First-principles data

* prereaction complex for gas-phase formation of Ta(CH3O)3Cl2 and HCl from Ta(CH3O)2Cl3 and CH3OH by protonolysis, singlet state: PW6B95-D3(BJ)//ωB97X-D3(BJ) (remark: not checked against measurements) enthalpy change from the free reactants at 298 K -79.2 kJ/mol
* a free-standing (001) film of 2 cation layers cut from monoclinic (P21/c) ZrO2, with 2 H2O taken up on each face per 27 Å² cell: r2SCAN on r2SCAN+rVV10 geometries (remark: the same calculation in r2SCAN+rVV10 missed its lab check; the bare film is only metastable) E_ads per H2O on the clean slab (negative if exothermic) -1.592 eV
* borophosphosilicate glass (Si28B6P4O75, B:P:Si = 3:2:14), reaction P-O + HBr → P-Br + H-O of one molecule with one P-O bond, lowest of all such bonds tested: r2SCAN on r2SCAN+rVV10 geometries (remark: the same calculation in r2SCAN+rVV10 missed its lab check on reaction energies; the glass is a bond-switching model) reaction energy ΔE referenced to the isolated molecule and the bare glass, negative if favorable 0.23 eV
* non-crystalline In-Zn oxide of metal composition In:Zn = 2:1, In atom (bonded to 5 O; to 6 O without the defect; 2.54 Å from the defect) at an O vacancy (charge +2; the missing O was bonded to 4 In; nearest metals In at 2.1 Å, In at 2.3 Å, In at 2.5 Å, In at 2.6 Å and In at 3.3 Å): HSE06 on r2SCAN geometries (remark: such values missed their lab check, which had only other elements; a learned potential made the glass) ¹¹⁵In NQCC (C_Q) 289 MHz
* Zn diffusion along the Cu(111)/O-terminated α-quartz SiO2(0001) coincidence interface, coincidence-site match of 4:1 surface cells, θ = 0°, SiO2 strain 2.8%, 2.8%: PBEsol (remark: the same calculation in r2SCAN missed its lab check; an idealized interface) solute segregation energy from the preferred site in bulk copper (negative for binding) -0.52 eV
* HF2⁻-mediated Ge–O bond cleavage in Ge(GeH3)3–OGeH3 in water, a cluster model of germanium's native oxide, associative pathway, 3 additional explicit waters, etchant concentration 1 mol/L: ωB97M-V/SMD//B3LYP-D4 (remark: this method missed its lab check) electronic part (gas phase) of the Gibbs activation barrier at 25 °C -37.9 kJ/mol, implicit solvation contribution to the free energy barrier at 25 °C 36.2 kJ/mol, ΔZPVE term in ΔG‡ (25 °C) 6.7 kJ/mol, thermal enthalpy contribution to the Gibbs free energy of activation at 25 °C 4.7 kJ/mol, entropic contribution (−TΔS‡) to the Gibbs free energy of activation at 25 °C 47.2 kJ/mol
* Pmc2₁ MgZnO2 with an Sb-for-Zn substitution level of 3.12% (6.6×10²⁰ cm⁻³), chemically ordered alloy, supercell of neutral dopants, lattice constants from undoped r2SCAN, m dopant site, SOC not included: TASK on r2SCAN geometries (remark: not checked against measurements; another form is close in energy, and other methods may prefer it) calculated Sb s gap-level centroid, E − E_VBM 1.37 eV, calculated bottom of the Sb s in-gap level, above E_VBM 1.31 eV, calculated energy of the top of the Sb s gap level above E_v 1.39 eV, filled fraction of the Sb s in-gap level 100 %, Sb site projection of the Sb s impurity level in the gap 30 %
* bare Ru(0001), band of the up-and-down vibration of H bonded to three Ru (mixed with the in-plane vibration of H bonded to three Ru; one mode per cell) at the reacting site after the step C5H5* → C5H4* + H* (earlier: Cp is adsorbed alone), 1.0 nm² cell: PBEsol (remark: not checked against measurements; the product may have lower forms) infrared intensity per cell for polarization perpendicular to the surface 0.0 km/mol
* gas-phase formation of RhHCl2 and SiHCl3 from RhCl3 and SiH2Cl2 via ligand exchange: transition-state theory with Eckart tunneling on CCSD(T)//ωB97X-D3(BJ) (remark: not checked against measurements; in ωB97M-V at 300 °C it's limited by collisions, so only an upper bound; a ground state's spin is unsure; needs a change of spin, so may be far slower; overstated, as the saddle lies below the reactants; a second search found a slower path, over a saddle; its basis overbinds saddles with such heavy atoms, so the barrier is probably too low) log₁₀ k_∞ at 100 °C (singlet PES, k_∞ in cm³ molec⁻¹ s⁻¹) -9.6, log₁₀ k_∞ at 200 °C (singlet PES, k_∞ in cm³ molec⁻¹ s⁻¹) -9.5, log₁₀ k_∞ at 300 °C (singlet PES, k_∞ in cm³ molec⁻¹ s⁻¹) -9.5, log₁₀ k_∞ at 400 °C (singlet PES, k_∞ in cm³ molec⁻¹ s⁻¹) -9.5
* W/o-HfO2/W stack in short circuit ((001)-oriented Pca2_1 film, (110)-oriented metal), 8 cation planes thick, bcc W strained to fit the film, abrupt single-domain model, polarization counted from cubic fluorite, with 1/2 O removed and 1/2 N added for each outermost cation at its top interface, at the bottom electrode: TASK on r2SCAN+rVV10 geometries (remark: the same calculation in r2SCAN+rVV10 missed its lab check; includes any change in the interface's bonding) electron barrier with polarization pointing away from the electrode minus that with it pointing toward the electrode -0.69 eV
* α-cristobalite SiO2(101) slab bearing 4.9 single silanols (≡Si-OH) per square nanometer of surface, band of the Si-O stretch of OH bonded to Si and Ta (mixed with the Si-O stretch of OH bonded to Si; one mode per cell) at the reacting site before the step Ta-O-H* + HfCl4 → Ta-O-HfCl3* + HCl (earlier: TaCl5 binds at O-H and loses Cl as HCl, then H2O replaces the grafted group's Cl with OH, releasing HCl (four times)), 1.6 nm² per periodic cell: r2SCAN+rVV10 ⟨d⟩ of the stretching bonds 1.644 Å, longitudinal Cartesian force constant between the bonded atoms 23.1 eV/Å², proportion of the band due to the named motion 45 %
* H-terminated Ge(110) with one H per top-layer Ge atom, etch step (*Ge)(*GeH)GeI2 + I(g) → (*GeH)GeI3 + *Ge• (I• breaking the Ge-Ge back bond; once the site has reacted with 1 HI), 1.36 nm² slab cell: r2SCAN+rVV10 new Ge–I bond length in the product 2.56 Å
* first intermediate in the aqueous cleavage of the Si-O bond of SiF3-OTi(OH)3 (a cluster model of a silicate of Ti) by HF, 3 further explicit waters, etchant at 1 mol/L, associative path; at this point: adduct: ωB97M-V/SMD//B3LYP-D4 Wiberg index of the scissile Si–O bond to the leaving group 0.70, IAO atomic charge at the Si centre 2.04 e, IAO-derived partial atomic charge on the O being displaced -0.85 e
* the aqueous cleavage of the Ga-O bond of Ga(OH)2(H2O)-OSn(OH)3 (a cluster model of an oxide of In, Ga, Zn or Sn, such as IGZO or ITO) by HF, 3 further explicit waters, etchant at 1 mol/L, a path on which the metal first binds the new group: ωB97M-V/SMD//B3LYP-D4 (remark: this method missed its lab check; includes the metal's uptake of water; the metal may hold too few waters; forms with a further bridge, which can be much lower, were left out) E_elec(RC) rel. to isolated reactants -155.6 kJ/mol, electronic energy of the first transition state (Ga–F bond formation with 3 hydrogen transfers) with respect to the isolated reactants -121.8 kJ/mol, ΔE_elec (separated reactants → INT, bond intact, new metal-bound group other than H2O) -169.9 kJ/mol, ΔE_elec of the product complex vs. separated reactants -139.0 kJ/mol
* wurtzite ZnS with 33.3% Cd on the cation sublattice, fully relaxed, one Zn32Cd16S48 SQS, uniform switching through the layered hexagonal (P6_3/mmc) structure: r2SCAN (remark: not checked against measurements) switching barrier E_b 291.9 meV per formula unit, E_reversed − E_initial (dopants fixed in place) 0.1 meV per formula unit, half the switched polarization along c 59.6 μC/cm2
* reaction MoHCp(CO)3* → MoH(cyclo[CCHCHCHCH])(CO)3* + H* on Mo(110) precovered with 1.7 (Cp) per nm², slab cell with a surface area of 1.75 nm²: harmonic transition-state theory on RPBE//rev-vdW-DF2 (remark: an adsorbed state may be short-lived; it may split as it lands; the barrier may be too high, as the path starts above the reactants' lowest state; may be too fast, as any rise to the separated fragments isn't counted) 200 °C forward rate constant, log10(k/s⁻¹) -6.8, 300 °C forward rate constant, log10(k/s⁻¹) -3.2, 400 °C forward rate constant, log10(k/s⁻¹) -0.7